SevenNet-0 (machine-learned potential) run on Er₂CuAl₃ in #166, under uniaxial strain of -1.6% in the [0001] direction finished: V/N = 18.9 Å³ per atom
HSE06@PBE run on rock-salt MgSe in Fm-3m, +1.5% uniaxial strain along [110], other dimensions held finished: calculated minimum direct band gap = 3.179 eV [experiment: unstrained MgSe (zincblende, F-43m): band gap = 4.0 eV]
PBEsol run on LaSc2BiO6 in R32 finished: calculated minimum direct band gap = 1.839 eV
WC run on MgCdS₂ in #166 finished: V/N = 18.6 Å³ per atom
PBE run on NbWSi₄ in #22 finished: Fermi-level density of states = 0.487 states/eV per atom
PBEsol run on CdZnSi₂Se₆ in #146 finished: density ρ = 5.449 g/cm3, nearest-neighbor distance averaged over all atoms = 2.424 angstrom, a-axis length = 6.369 angstrom, unit-cell edge length c = 18.42 angstrom, d_avg (Se site to first-shell neighbours) = 2.449 angstrom
GFN1-xTB (tight binding) run on GaAl2PAs2 in P3m1, at 1.5 GPa finished: V/N = 21.6 Å³ per atom
PBE+U run on BaSr3V4O12 in P4/mmm finished: formation energy = -2.88 eV/atom
PW91 run on spinel AgIn₅S₈, (001) biaxial strain, ε = +2% (remark: doubtful) finished: density of states N(E) averaged over approximately EF ± 0.4 eV = 0.051 states/eV per atom
PBE run on Rb₂PtC₂ in #164 finished: wavenumber of the lowest-lying optical phonon at the Brillouin zone centre (negative if imaginary) = 35.17 cm-1
optB88-vdW run on Sn₆S₅Se in #38, pressurized to 0.5 GPa finished: V/N = 25.7 Å³ per atom
PBE run on Cs₂Li₂TeSe₃ in #156, pressurized to 0.5 GPa (remark: doubtful) finished: me* = 0.54 m_0
HSE06 run on CuCd2GaS4 in I-42m, -3.6% biaxial strain in the (100) plane, other dimensions held finished: calculated minimum direct band gap = 2.028 eV
optB88-vdW run on ZrTiN₂I₂ in #25, [100] axis strained by -2.4%, remaining dimensions unchanged finished: strain energy = 6.962 meV atom⁻¹, σ_uniaxial (tensile > 0) = -4.095 GPa
PBEsol run on InBPSb in #160 (remark: without LO-TO splitting) finished: ω_max(Γ) = 681 cm-1
SevenNet-l3i5 (machine-learned potential) run on Ba2ZrTiO6 in Fm-3m finished: GH = 91.25 GPa, E_Hill = 229.2 GPa, elastic constant C11 = 279.4 GPa, elastic constant C12 = 94.75 GPa, elastic constant C44 = 90.55 GPa, Poisson's ratio νH in the Hill approximation = 0.256